- baddeleyite (ZrO2), As_{O}, charge state -1, at the O site coordinated by 3 Zr at 2.05–2.16 Å: r2SCAN average Bader charge of 2 Zr atoms 2.5 Å from the defect center 2.43 e, Bader charge on a single Zr atom at 2.7 Å from the defect centre 2.50 e, Bader charge on a single O atom at 2.7 Å from the defect centre -1.30 e, O QTAIM charge (single atom, 2.8 Å from the defect centre, lower-valued of 2 site types there) -1.36 e, O QTAIM charge (single atom, 2.8 Å from the defect centre, higher-valued of 2 site types there) -1.30 e, Bader charge on a single Zr atom at 2.8 Å from the defect centre 2.59 e